CH3I on Si-terminated C54-TiSi2(111) by optB88-vdW//rev-vdW-DF2 (remark: the same calculation in rev-vdW-DF2 missed its lab check on binding energies) -> free energy of adsorption with harmonic vibrational contributions at 200 °C and 10 Pa 0.55 eV, free energy of adsorption with harmonic vibrational contributions at 300 °C and 10 Pa 0.77 eV, free energy of adsorption with harmonic vibrational contributions at 400 °C and 10 Pa 0.99 eV